In₃Ga₃Al₂N₈ (#6) | DFT (LDA) (remark: doubtful: it includes the strain energy of another functional's geometry) | alloy formation enthalpy from the Pmc21 parent compounds Ga₃AlN₄ and In₃AlN₄: 17.28 meV atom⁻¹
In5GaAl2N8 (Pm) | DFT (LDA) | alloy formation enthalpy from the Pmc21 parent compounds Ga₃AlN₄ and In₃AlN₄: 12.42 meV atom⁻¹